* SrRhGa(101) (No. 129), 3.7 Å thick: PBEsol surface energy per unit area 0.98 J m-2
* SrPdP (P213), (001) surface, 9.5 Å film: r2SCAN surface energy per unit area 1.00 J m-2
* HfCoAl2 (Cmcm), (001) surface, 6.6 Å film: LDA (remark: doubtful: it includes the strain energy of another functional's geometry) surface energy per unit area 2.35 J m-2
* SrNiSiN (P4/nmm), (100) surface, 3.7 Å film: HSE06 (remark: doubtful: it includes the strain energy of another functional's geometry) surface energy per unit area 1.17 J m-2
* Ti6Al2O(0001) (No. 164), 9.3 Å thick: r2SCAN surface energy per unit area 2.41 J m-2
* Rb2Hg2SnI4(101) (No. 139), 18.8 Å thick: r2SCAN surface energy per unit area 0.10 J m-2
* Sc5C(11-20) (No. 166), 6.5 Å thick: r²SCAN+D3(BJ) (remark: doubtful: it includes the strain energy of another functional's geometry) surface energy per unit area 1.70 J m-2
* Ta4Pd (Fmmm), (010) surface, 9.0 Å film: HSE06 (remark: doubtful: it includes the strain energy of another functional's geometry) surface energy per unit area 2.43 J m-2
* Zr5In(010) (No. 65), 13.6 Å thick: r2SCAN surface energy per unit area 1.79 J m-2
* Ti2V2Mn (I4/mmm), (110) surface, 4.3 Å film: PBEsol surface energy per unit area 2.44 J m-2
* CaLa2Ag6 (P6/mmm), (10-10) surface, 21.4 Å film: PBEsol surface energy per unit area 1.06 J m-2
* HgSnSe(11-20) (No. 156), 6.2 Å thick: HSE06 surface energy per unit area 0.09 J m-2
* CaPd2Sn(10-10) (No. 194), 3.9 Å thick: vdW-DF-C09 (remark: doubtful: it includes the strain energy of another functional's geometry) surface energy per unit area 1.51 J m-2
* Mg3Y4Bi(11-20) (No. 166), 8.0 Å thick: PBEsol surface energy per unit area 0.95 J m-2
* WC-type ZrSe(11-20), 10.6 Å thick: r2SCAN surface energy per unit area 1.53 J m-2
* YWO4 (C2/c), (010) surface, 5.5 Å film: PBEsol surface energy per unit area 0.80 J m-2
* W7Ag(010) (No. 65), 11.1 Å thick: EAM (force field) surface energy per unit area 2.29 J m-2
* TaNb2WC4(11-20) (No. 160), 7.8 Å thick: r2SCAN surface energy per unit area 3.08 J m-2
* LaNb2Al4(100) (No. 139), 14.0 Å thick: r2SCAN surface energy per unit area 1.60 J m-2
* PbSnSSe(010) (No. 11), 4.2 Å thick: r2SCAN surface energy per unit area 0.16 J m-2
* B2PSb(11-20) (No. 160), 5.2 Å thick: rSCAN (remark: doubtful: it includes the strain energy of another functional's geometry) surface energy per unit area 1.27 J m-2
* Ba3Au(11-20) (No. 166), 11.5 Å thick: r²SCAN+D4+SOC surface energy per unit area 0.45 J m-2
* Hf4CoP (P4/mcc), (101) surface, 6.1 Å film: PBEsol surface energy per unit area 2.08 J m-2
* TaNb4Ge3(101) (No. 140), 9.1 Å thick: r2SCAN surface energy per unit area 1.95 J m-2